Computed values

Task: estimate the ωB97M-V/SMD//B3LYP-D4 result for the second intermediate in the aqueous cleavage of the Zr-O bond of Zr(OH)3-OSi(OH)3 (a cluster model of a silicate of Zr) by HCl (3 further explicit waters, etchant at 1 mol/L, its parts already together, a path on which the metal first binds the new group; at this point: with the bond whole and a new group other than water on the metal).
Answer: Zr-O Wiberg bond order (bond to the leaving group) 0.27, intrinsic atomic orbital charge on the central Zr 1.64 e, intrinsic atomic orbital charge on the leaving O -0.86 e and Zr-Cl Wiberg bond order (new bond) 0.60

Task: estimate the ωB97M-V/SMD//B3LYP-D4 result for the second intermediate in the aqueous cleavage of the Zr-O bond of Zr(OH)2F-OZr(OH)3 (a cluster model of ZrO2) by H2O2 (keeping its O-O bond) (3 further explicit waters, etchant at 1 mol/L, a path on which the metal first binds the new group; at this point: with the bond whole and a new group other than water on the metal).
Answer: Zr-O Wiberg bond order (bond to the leaving group) 0.46, intrinsic atomic orbital charge on the central Zr 1.80 e and intrinsic atomic orbital charge on the leaving O -0.83 e

Task: estimate the ωB97M-V/SMD//B3LYP-D4 result for the intermediate (IM) on the aqueous-phase pathway for Zr–O bond breaking by HCl in the ZrF3-OZr(OH)3 cluster model of ZrO2 (3 further explicit waters, etchant at 1 mol/L, its parts already together, a path on which the metal first binds the new group; at this point: with the bond whole and a new group other than water on the metal).
Answer: Zr-O Wiberg bond order (bond to the leaving group) 0.53, intrinsic atomic orbital charge on the central Zr 1.76 e, intrinsic atomic orbital charge on the leaving O -0.81 e and Zr-Cl Wiberg bond order (new bond) 0.71

Q: What does ωB97M-V/SMD//B3LYP-D4 give for the second intermediate in the aqueous cleavage of the Zr-O bond of ZrF3-OZr(OH)3 (a cluster model of ZrO2) by HF with H3O⁺ (3 further explicit waters, etchant at 1 mol/L, its parts already together, a path on which the metal first binds the new group; at this point: with the bond whole and a new group other than water on the metal)?
A: The Zr-O Wiberg bond order (bond to the leaving group) is 0.24, the intrinsic atomic orbital charge on the central Zr is 1.93 e and the intrinsic atomic orbital charge on the leaving O is -0.68 e.

Task: estimate the ωB97M-V/SMD//B3LYP-D4 result for the fourth transition state in the aqueous cleavage of the Zr-O bond of Zr(OH)3-OZr(OH)3 (a cluster model of ZrO2) by H2O2 (keeping its O-O bond) (3 further explicit waters, etchant at 1 mol/L, a path on which the metal first binds the new group; at this point: Zr-O breaks).
Answer: Zr-O Wiberg bond order (bond to the leaving group) 0.04, intrinsic atomic orbital charge on the central Zr 1.73 e and intrinsic atomic orbital charge on the leaving O -0.85 e

Q: What does ωB97M-V/SMD//B3LYP-D4 give for the third transition state in the aqueous cleavage of the Zr-O bond of Zr(OH)3-OSi(OH)3 (a cluster model of a silicate of Zr) by H3PO4 (3 further explicit waters, etchant at 1 mol/L, a path on which the metal first binds the new group; at this point: Zr-O breaks)?
A: The Zr-O Wiberg bond order (bond to the leaving group) is 0.06, the intrinsic atomic orbital charge on the central Zr is 1.78 e and the intrinsic atomic orbital charge on the leaving O is -0.91 e.

Q: What does ωB97M-V/SMD//B3LYP-D4 give for the 2nd TS of Zr-O scission in ZrO2 wet etching (etchant HF, water solvent, cluster model ZrF3-OZr(OH)3) (3 further explicit waters, etchant at 1 mol/L, a path on which the metal first binds the new group; at this point: Zr-O breaks)?
A: The Zr-O Wiberg bond order (bond to the leaving group) is 0.06, the intrinsic atomic orbital charge on the central Zr is 1.94 e and the intrinsic atomic orbital charge on the leaving O is -0.84 e.

Q: What does ωB97M-V/SMD//B3LYP-D4 give for the third intermediate in the aqueous cleavage of the Zr-O bond of Zr(OH)3-OZr(OH)3 (a cluster model of ZrO2) by H2PO4⁻ (3 further explicit waters, etchant at 1 mol/L, a path on which the metal first binds the new group; at this point: with the bond whole and a new group other than water on the metal)?
A: The Zr-O Wiberg bond order (bond to the leaving group) is 0.41, the intrinsic atomic orbital charge on the central Zr is 1.72 e and the intrinsic atomic orbital charge on the leaving O is -0.83 e.

Task: estimate the ωB97M-V/SMD//B3LYP-D4 result for the second transition state in the aqueous cleavage of the Zr-O bond of Zr(OH)3-OZr(OH)3 (a cluster model of ZrO2) by HO2⁻ (keeping its O-O bond) (3 further explicit waters, etchant at 1 mol/L, a path on which the metal first binds the new group; at this point: H transfer).
Answer: Zr-O Wiberg bond order (bond to the leaving group) 0.74, intrinsic atomic orbital charge on the central Zr 1.68 e and intrinsic atomic orbital charge on the leaving O -0.86 e

Task: estimate the ωB97M-V/SMD//B3LYP-D4 result for the first intermediate in the aqueous cleavage of the Zr-O bond of Zr(OH)2F-OZr(OH)3 (a cluster model of ZrO2) by HF with H3O⁺ (3 further explicit waters, etchant at 1 mol/L, its parts already together, a path on which the metal first binds the new group; at this point: with the bond whole and a new group other than water on the metal).
Answer: Zr-O Wiberg bond order (bond to the leaving group) 0.72, intrinsic atomic orbital charge on the central Zr 1.78 e and intrinsic atomic orbital charge on the leaving O -0.80 e